Calculated properties

When half-Heusler LaPtBi in F-43m is calculated with PBE, the calculated band gap is 0.00 eV.

When a (10-10) slab of ordered Mg0.5Zn0.5O in R-3m, no. 166 (4.4 Å film) is calculated with HSE06@PBE, the E_vac − E_VBM is 5.65 eV.